First-principles data

Formula; Space group; Case; Functional; DOS near EF (about ±0.4 eV) [states/eV per atom]
Ir2Ti3Si3; Cmcm; neutral Si vacancy (next to 2 Ir and 7 Ti), 48 atoms per supercell; r2SCAN+SOC; 0.611
InPd3; Pmmn; substitutional Mg on the In site, 1 of 8 replaced; r2SCAN; 0.481
Nb4Ta2C3; Cm; -; r2SCAN+SOC; 0.343
InNb4C2Se; P-6m2; -; PBEsol; 0.434